Simulation summary

r2SCAN with HSE06 band edges + a polaron self-interaction correction run on alpha-Al2O3 [R-3c], Gd on Al's site, in the growth that favours it most, with chemical potentials relative to the elements of -1.64 eV for Gd and -0.11 eV for Al (remark: the guest's 4f shell is frozen; not checked against measurements) finished: defect formation energy of the +1 charge state for EF at the valence band edge = 2.10 eV
r2SCAN with HSE06 band edges run on ordered Sc0.125Al0.875N [Cm, no. 8], point defect Be_Sc, alloy with ordered site occupancies, growth conditions best suited to forming the defect, μ_Be − μ_Be(elemental) = -1.33 eV, μ_Sc − μ_Sc(elemental) = -3.33 eV (remark: the host itself is unstable; the chemical potentials are unsure; not checked against measurements) finished: defect formation energy of the +1 charge state for EF at the valence band edge = 1.24 eV, defect formation energy of the -1 charge state for EF at the valence band edge = 2.43 eV, formation energy ΔEf with the Fermi level at the center of the bandgap = -0.25 eV
r2SCAN+rVV10 with HSE06 band edges run on cristobalite-like GeSe2 [I-42d, no. 122], point defect O_i, under the most favourable growth conditions for the dopant, Δμ_O = -2.4 eV relative to the elemental phase (remark: a lower state may be missing; not checked against measurements) finished: defect formation energy of the +2 charge state for EF at the valence band edge = 0.90 eV, defect formation energy of the +1 charge state for EF at the valence band edge = 1.33 eV, defect formation energy of the -1 charge state for EF at the valence band edge = 3.83 eV, defect formation energy of the -2 charge state for EF at the valence band edge = 5.45 eV
r2SCAN with HSE06 band edges run on 2H-AlN, point defect Sn_Al, dopant-favourable growth limit, (Δμ_Sn, Δμ_Al) = (0, -2.23) eV with respect to the elements (remark: not checked against measurements) finished: defect formation energy of the +1 charge state for EF at the valence band edge = -0.73 eV, defect formation energy of the 0 charge state for EF at the valence band edge = 3.98 eV, defect formation energy of the -1 charge state for EF at the valence band edge = 8.40 eV, defect formation energy of the -2 charge state for EF at the valence band edge = 14.34 eV, defect formation energy of the -3 charge state for EF at the valence band edge = 20.46 eV, formation energy ΔEf with the Fermi level at the center of the bandgap = 2.07 eV
r2SCAN+rVV10 with HSE06 band edges run on ordered In0.75Al0.25As [P-43m, no. 215], point defect Cu_In, alloy with ordered site occupancies, growth conditions best suited to forming the defect, μ_Cu − μ_Cu(elemental) = 0 eV, μ_In − μ_In(elemental) = -0.72 eV (remark: not checked against measurements) finished: defect formation energy of the -1 charge state for EF at the valence band edge = 1.87 eV, defect formation energy of the -2 charge state for EF at the valence band edge = 2.59 eV, formation energy ΔEf with the Fermi level at the center of the bandgap = 1.35 eV
r2SCAN with HSE06 band edges run on ferroelectric orthorhombic HfO2, point defect C_O, 4a Wyckoff site, 4 Hf + 3 O neighbours at a mean 2.33 Å, growth conditions most favourable to the defect, Δμ_C = 0 eV, Δμ_O = -4.59 eV (remark: not checked against measurements) finished: defect formation energy of the +4 charge state for EF at the valence band edge = -6.38 eV, defect formation energy of the +3 charge state for EF at the valence band edge = -3.77 eV, defect formation energy of the +1 charge state for EF at the valence band edge = 1.71 eV, defect formation energy of the -1 charge state for EF at the valence band edge = 7.54 eV, defect formation energy of the -2 charge state for EF at the valence band edge = 10.63 eV
r2SCAN with HSE06 band edges run on C [Fd-3m], Bi on C's site, in the growth that favours it most, with chemical potentials relative to the elements of 0 eV for Bi and 0.12 eV for C (remark: not converged with the cell's size; not checked against measurements) finished: defect formation energy of the +1 charge state for EF at the valence band edge = 16.37 eV, defect formation energy of the 0 charge state for EF at the valence band edge = 20.75 eV, defect formation energy of the -1 charge state for EF at the valence band edge = 25.91 eV, formation energy ΔEf with the Fermi level at the center of the bandgap = 19.02 eV
r2SCAN+rVV10 with HSE06 band edges run on tungstenite (WS2) [P63/mmc, no. 194], point defect Ge_S, dopant-favourable growth limit, (Δμ_Ge, Δμ_S) = (0, -1.37) eV with respect to the elements (remark: not checked against measurements) finished: defect formation energy of the 0 charge state for EF at the valence band edge = 2.73 eV, defect formation energy of the -1 charge state for EF at the valence band edge = 2.77 eV, defect formation energy of the -2 charge state for EF at the valence band edge = 3.81 eV, formation energy ΔEf with the Fermi level at the center of the bandgap = 1.98 eV
r2SCAN with HSE06 band edges run on zinc-blende GaAs [F-43m], Ba on Ga's site, in the growth that favours it most, with chemical potentials relative to the elements of -2.46 eV for Ba and -0.66 eV for Ga (remark: not converged with the cell's size; not checked against measurements) finished: defect formation energy of the +1 charge state for EF at the valence band edge = 3.25 eV, defect formation energy of the 0 charge state for EF at the valence band edge = 3.49 eV, defect formation energy of the -1 charge state for EF at the valence band edge = 4.13 eV, formation energy ΔEf with the Fermi level at the center of the bandgap = 3.45 eV
r2SCAN with HSE06 band edges run on YAG (Y3Al5O12) [Ia-3d, no. 230], point defect As_O, dopant-favourable growth limit, (Δμ_As, Δμ_O) = (0, -4.3) eV with respect to the elements (remark: not checked against measurements) finished: defect formation energy of the +2 charge state for EF at the valence band edge = -0.51 eV, defect formation energy of the +1 charge state for EF at the valence band edge = 2.18 eV, defect formation energy of the 0 charge state for EF at the valence band edge = 5.75 eV, defect formation energy of the -1 charge state for EF at the valence band edge = 9.79 eV, formation energy ΔEf with the Fermi level at the center of the bandgap = 5.31 eV
r2SCAN with HSE06 band edges + a hydrogenic model with r2SCAN's band mass run on beta-MoSi2 [P6222], Bi on Si's site, in the growth that favours it most, with chemical potentials relative to the elements of 0 eV for Bi and -0.49 eV for Si (remark: an unsure finite-size correction; not checked against measurements) finished: defect formation energy of the 0 charge state for EF at the valence band edge = 4.60 eV
r2SCAN with HSE06 band edges run on rhombohedral YOF [R-3m], Ti on Y's site, in the growth that favours it most, with chemical potentials relative to the elements of -1.02 eV for Ti and -3 eV for Y (remark: not checked against measurements) finished: defect formation energy of the +1 charge state for EF at the valence band edge = -3.11 eV, defect formation energy of the 0 charge state for EF at the valence band edge = 1.15 eV, defect formation energy of the -1 charge state for EF at the valence band edge = 6.20 eV, formation energy ΔEf with the Fermi level at the center of the bandgap = 0.21 eV
HSE06 run on AlSb [F-43m, no. 216], point defect Mg_i, chemical potentials referenced to the elemental phases (remark: a lower state may be missing; the guest may have taken a host atom's site; not checked against measurements) finished: defect formation energy of the 0 charge state for EF at the valence band edge = 1.62 eV
r2SCAN with HSE06 band edges run on beta-Ga2O3 [C2/m, no. 12], point defect Ar_i, under the most favourable growth conditions for the dopant, Δμ_Ar = 0 eV relative to the elemental phase (remark: a lower state may be missing; the guest may have taken a host atom's site; not checked against measurements) finished: defect formation energy of the +2 charge state for EF at the valence band edge = 2.58 eV
HSE06 run on rhombohedral AlF3, point defect Mo_Al, chemical potentials referenced to the elemental phases (remark: a hybrid suits this metal reservoir poorly; not checked against measurements) finished: defect formation energy of the -1 charge state for EF at the valence band edge = 14.82 eV
r2SCAN+rVV10 with HSE06 band edges run on 3R-MoS2, point defect Y_Mo, dopant-favourable growth limit, (Δμ_Y, Δμ_Mo) = (-5.95, -2.81) eV with respect to the elements (remark: not checked against measurements) finished: defect formation energy of the -1 charge state for EF at the valence band edge = 4.21 eV, defect formation energy of the -2 charge state for EF at the valence band edge = 5.03 eV, formation energy ΔEf with the Fermi level at the center of the bandgap = 3.50 eV
r2SCAN with HSE06 band edges run on beta-Si3N4, point defect Ag_Si, dopant-favourable growth limit, (Δμ_Ag, Δμ_Si) = (0, -1.6) eV with respect to the elements (remark: not converged with the cell's size; not checked against measurements) finished: defect formation energy of the +1 charge state for EF at the valence band edge = 8.49 eV, defect formation energy of the 0 charge state for EF at the valence band edge = 8.91 eV, defect formation energy of the -1 charge state for EF at the valence band edge = 10.22 eV, defect formation energy of the -2 charge state for EF at the valence band edge = 12.46 eV, formation energy ΔEf with the Fermi level at the center of the bandgap = 6.70 eV
r2SCAN+rVV10 with HSE06 band edges run on 2H-WSe2, point defect Cl_Se, dopant-favourable growth limit, (Δμ_Cl, Δμ_Se) = (-1.42, -0.92) eV with respect to the elements (remark: not checked against measurements) finished: defect formation energy of the +1 charge state for EF at the valence band edge = 0.44 eV, defect formation energy of the -1 charge state for EF at the valence band edge = 3.24 eV, formation energy ΔEf with the Fermi level at the center of the bandgap = 1.19 eV
r2SCAN with HSE06 band edges run on zinc-blende ZnSe [F-43m, no. 216], point defect Mo_i, under the most favourable growth conditions for the dopant, Δμ_Mo = 0 eV relative to the elemental phase (remark: a lower state may be missing; not checked against measurements) finished: defect formation energy of the +2 charge state for EF at the valence band edge = 1.47 eV, defect formation energy of the +1 charge state for EF at the valence band edge = 2.78 eV, defect formation energy of the 0 charge state for EF at the valence band edge = 4.84 eV, formation energy ΔEf with the Fermi level at the center of the bandgap = 3.89 eV
r2SCAN with HSE06 band edges run on HfZrO4 [P21], interstitial Zn, an ordered alloy, in the growth that favours it most, with chemical potentials relative to the elements of 0 eV for Zn (remark: a lower state may be missing; not checked against measurements) finished: defect formation energy of the +2 charge state for EF at the valence band edge = -2.84 eV, defect formation energy of the +1 charge state for EF at the valence band edge = 1.63 eV, defect formation energy of the 0 charge state for EF at the valence band edge = 5.59 eV, formation energy ΔEf with the Fermi level at the center of the bandgap = 2.87 eV
r2SCAN with HSE06 band edges run on FeSi-type RuSi, point defect Ni_i, under the most favourable growth conditions for the dopant, Δμ_Ni = -0.26 eV relative to the elemental phase (remark: an unsure finite-size correction; a lower state may be missing; the defect may not keep this charge in a larger cell; not checked against measurements) finished: defect formation energy of the +2 charge state for EF at the valence band edge = 3.12 eV, defect formation energy of the +1 charge state for EF at the valence band edge = 3.04 eV
r2SCAN with HSE06 band edges run on ferroelectric LiTaO3, point defect F_i, under the most favourable growth conditions for the dopant, Δμ_F = -3.04 eV relative to the elemental phase (remark: a lower state may be missing; not checked against measurements) finished: defect formation energy of the +5 charge state for EF at the valence band edge = -1.72 eV, defect formation energy of the 0 charge state for EF at the valence band edge = 3.76 eV, defect formation energy of the -1 charge state for EF at the valence band edge = 5.25 eV, formation energy ΔEf with the Fermi level at the center of the bandgap = 2.54 eV
r2SCAN with HSE06 band edges run on anatase (TiO2), point defect Ir_Ti, dopant-favourable growth limit, (Δμ_Ir, Δμ_Ti) = (-0.66, -7.8) eV with respect to the elements (remark: not checked against measurements) finished: defect formation energy of the +4 charge state for EF at the valence band edge = -3.84 eV, defect formation energy of the +3 charge state for EF at the valence band edge = -3.26 eV, defect formation energy of the +2 charge state for EF at the valence band edge = -2.35 eV, defect formation energy of the +1 charge state for EF at the valence band edge = -0.62 eV, defect formation energy of the 0 charge state for EF at the valence band edge = 1.52 eV, defect formation energy of the -1 charge state for EF at the valence band edge = 4.16 eV
r2SCAN with HSE06 band edges run on Pb2ZrTiO6 [R3m], C on O's site, on the 9b site with 1 Zr + 1 Ti + 1 Pb neighbours at a mean 2.19 Å, in the growth that favours it most, with chemical potentials relative to the elements of -0.09 eV for C and -2.49 eV for O (remark: an unsure finite-size correction; not checked against measurements) finished: defect formation energy of the +6 charge state for EF at the valence band edge = -8.76 eV, formation energy ΔEf with the Fermi level at the center of the bandgap = 2.88 eV
HSE06 run on c-BAs, point defect P_i, chemical potentials referenced to the elemental phases (remark: a lower state may be missing; not checked against measurements) finished: defect formation energy of the +1 charge state for EF at the valence band edge = 6.21 eV, defect formation energy of the 0 charge state for EF at the valence band edge = 6.90 eV
r2SCAN with HSE06 band edges run on zircon (ZrSiO4), point defect Li_i, under the most favourable growth conditions for the dopant, Δμ_Li = -1.23 eV relative to the elemental phase (remark: a lower state may be missing; not checked against measurements) finished: defect formation energy of the +1 charge state for EF at the valence band edge = -3.34 eV, formation energy ΔEf with the Fermi level at the center of the bandgap = -0.12 eV
r2SCAN with HSE06 band edges run on antiferroelectric PbZrO3, point defect Na_Zr, dopant-favourable growth limit, (Δμ_Na, Δμ_Zr) = (-2.26, -9.04) eV with respect to the elements (remark: not checked against measurements) finished: defect formation energy of the -3 charge state for EF at the valence band edge = 5.47 eV, formation energy ΔEf with the Fermi level at the center of the bandgap = -0.31 eV
r2SCAN with HSE06 band edges run on CuAu-ordered Ga0.5Al0.5As, point defect B_As, alloy with ordered site occupancies, growth conditions best suited to forming the defect, μ_B − μ_B(elemental) = -0.09 eV, μ_As − μ_As(elemental) = -0.9 eV (remark: not checked against measurements) finished: defect formation energy of the -1 charge state for EF at the valence band edge = 3.30 eV, defect formation energy of the -2 charge state for EF at the valence band edge = 3.77 eV, formation energy ΔEf with the Fermi level at the center of the bandgap = 1.92 eV
r2SCAN with HSE06 band edges + a hydrogenic model with r2SCAN's band mass run on Zn2SnO4 [P4122], In on Zn's site, on the 4a site with 6 O neighbours at a mean 2.13 Å, in the growth that favours it most, with chemical potentials relative to the elements of -0.42 eV for In and -0.48 eV for Zn (remark: not checked against measurements) finished: defect formation energy of the 0 charge state for EF at the valence band edge = 0.50 eV
r2SCAN with HSE06 band edges run on wurtzite GaN, point defect Zr_Ga, dopant-favourable growth limit, (Δμ_Zr, Δμ_Ga) = (-2.61, 0) eV with respect to the elements (remark: not checked against measurements) finished: defect formation energy of the +1 charge state for EF at the valence band edge = -0.89 eV, formation energy ΔEf with the Fermi level at the center of the bandgap = 0.72 eV
r2SCAN with HSE06 band edges run on orthorhombic Ta3N5, point defect H_N, 8f position, 3-fold Ta coordination at mean distance 2.01 Å, chemical potentials vs the elements: H -0.71 eV, N -1.02 eV (remark: not checked against measurements) finished: defect formation energy of the +2 charge state for EF at the valence band edge = -2.03 eV, formation energy ΔEf with the Fermi level at the center of the bandgap = 0.24 eV
r2SCAN+rVV10 with HSE06 band edges run on As2Se3 [C2/m, no. 12], point defect W_i, under the most favourable growth conditions for the dopant, Δμ_W = -1.43 eV relative to the elemental phase (remark: a lower state may be missing; not checked against measurements) finished: defect formation energy of the -1 charge state for EF at the valence band edge = 4.11 eV, defect formation energy of the -2 charge state for EF at the valence band edge = 4.96 eV, formation energy ΔEf with the Fermi level at the center of the bandgap = 3.11 eV